Calculated properties

Crystal & Symmetry & Theory & Mean separation ⟨d⟩ between tungsten and its 10 closest neighbors [Å] & Mean separation ⟨d⟩ between tantalum and its 10 closest neighbors [Å] \\
\hline
WTaGe2Si2 & Cm, No. 8 & DFT (r2SCAN) & 2.691 & 2.703 \\